Computed values

RuSbO4 in No. 109 | DFT-r2SCAN | density 7.04 g/cm³ | energy above competing phases -8 meV/atom | cohesive energy 4.72 eV/atom
BaIrIn6 in No. 71 | DFT-r2SCAN | density 7.79 g/cm³ | energy above competing phases 68 meV/atom | cohesive energy 3.31 eV/atom | states at Fermi level 0.48 per eV per atom
Ti8C5 in No. 166 | DFT-r2SCAN | density 4.58 g/cm³ | energy above competing phases 21 meV/atom | cohesive energy 6.66 eV/atom | states at Fermi level 0.34 per eV per atom
NaV(HAsO4)(AsO4) in No. 7 | r²SCAN+U | density 3.86 g/cm³ | energy above competing phases 76 meV/atom
ScGa7N8 in No. 8 | DFT-r2SCAN | density 5.70 g/cm³ | energy above competing phases 71 meV/atom | cohesive energy 4.66 eV/atom
LiTi4O8 in No. 8 | DFT-r2SCAN | density 3.68 g/cm³ | energy above competing phases 29 meV/atom | cohesive energy 6.49 eV/atom | states at Fermi level 0.27 per eV per atom
LuMnO3 in Pnma | r²SCAN+U | density 8.38 g/cm³
BeHfTe in No. 129 | DFT-r2SCAN | density 7.89 g/cm³ | energy above competing phases 599 meV/atom | cohesive energy 4.20 eV/atom | states at Fermi level 0.49 per eV per atom